Computed values

When V2S3Se (P-3m1) is calculated with LDA, the DOS within ~0.4 eV of E_F is 0.656 states/eV per atom, the DOS spin polarization near E_F is -8.33 % and the maximum local spin moment is 0.611 μ_B.

When cubic Rb2PtH6 (Fm-3m) is calculated with MACE-MPA-0 (machine-learned potential), the speed of sound (longitudinal, polycrystalline) is 2.896 km/s, the shear sound speed (polycrystalline) is 1.341 km/s and the Debye characteristic temperature from elastic data is 175.0 K.

When orthorhombic NiCu (Pmmn) is calculated with LAK, the magnetization M is 0.29 Bohr magnetons per atom.

We ran CHGNet 0.3.0 (machine-learned potential) on rhombohedral Na2VOsO6 (R-3) and found that its shear modulus (VRH average) is 32.70 GPa, its VRH Young's modulus is 90.10 GPa, its C11 is 200.1 GPa, its C12 is 89.30 GPa, its C13 is 82.83 GPa and its C33 is 195.3 GPa.